{"compound": "Si(100)-(2×1), with one Br on each dimer atom", "system": "one impact of a neutral 50 eV Ar atom, incident at 75° from the normal, on a line that passes 1.18 Å from Br 2.1 Å above the top and 0.66 Å from Br 2.1 Å above the top, slab at 0 K, depths below the host's highest atom, negative above it", "method": "r2SCAN molecular dynamics", "remark": "one trajectory, not a mean", "instantaneous slab kinetic energy (t = 164.8 fs) [eV]": 1.04, "instantaneous slab kinetic energy (t = 205.3 fs) [eV]": 1.67}
{"compound": "bare m-HfO2(-111) surface", "system": "one impact of a neutral 50 eV Ar atom, tilted 55° from normal incidence, impact parameter 1.49 Å relative to O 0.6 Å under the top and 0.70 Å relative to Hf 0.9 Å under the top, 0 K, depth referenced to the highest host atom (negative above)", "method": "r2SCAN molecular dynamics", "remark": "one trajectory, not a mean", "instantaneous slab kinetic energy (t = 0.8 fs) [eV]": 0.00, "instantaneous slab kinetic energy (t = 5 fs) [eV]": 0.00, "instantaneous slab kinetic energy (t = 9.2 fs) [eV]": 0.00, "instantaneous slab kinetic energy (t = 13.4 fs) [eV]": 0.00, "instantaneous slab kinetic energy (t = 17.6 fs) [eV]": 0.00, "instantaneous slab kinetic energy (t = 21.7 fs) [eV]": 0.00}
{"compound": "F-bearing amorphous Al2O3, rearranged", "system": "one impact of a neutral 25 eV H atom, normal incidence, aimed 0.1 Å from the highest Al atom, on a line passing 0.84 Å from an F 1.3 Å above the top and 0.10 Å from an Al at the top, slab at 0 K, depths below the host's highest atom, negative above it", "method": "r2SCAN molecular dynamics", "remark": "one trajectory, not a mean; a learned potential made the glass", "instantaneous slab kinetic energy (t = 0.1 fs) [eV]": 0.00, "instantaneous slab kinetic energy (t = 1 fs) [eV]": 0.00, "instantaneous slab kinetic energy (t = 2 fs) [eV]": 0.00, "instantaneous slab kinetic energy (t = 2.9 fs) [eV]": 0.00, "instantaneous slab kinetic energy (t = 3.8 fs) [eV]": 0.02, "instantaneous slab kinetic energy (t = 4.9 fs) [eV]": 0.21}
{"compound": "amorphous Si3N4 bearing fluorine and NH in a rearranged geometry", "system": "one impact of a neutral 5 eV H atom, perpendicular incidence, path 1.77 Å from H lying 0.7 Å above the top and 1.30 Å from N lying at the top itself, slab temperature 0 K, depths referenced to the highest host atom, positive downward", "method": "r2SCAN molecular dynamics", "remark": "one trajectory, not a mean; a learned potential made the glass", "instantaneous slab kinetic energy (t = 0.3 fs) [eV]": 0.00, "instantaneous slab kinetic energy (t = 2.3 fs) [eV]": 0.00, "instantaneous slab kinetic energy (t = 4.4 fs) [eV]": 0.00, "instantaneous slab kinetic energy (t = 6.4 fs) [eV]": 0.00, "instantaneous slab kinetic energy (t = 8.7 fs) [eV]": 0.02, "instantaneous slab kinetic energy (t = 11.4 fs) [eV]": 0.09}